Calculated properties

When NaAgGaBO4 (I-4, #82) is calculated with HSE, the excess enthalpy over a mechanical mixture of I-4 Ag2GaBO4 and I-4 Na2GaBO4 is -3.722 meV/atom.